First-principles data

Task: estimate the PBE+D3(BJ) result for Zn8S4Te3Se (space group #156).
Answer: calculated smallest direct gap 0.437 eV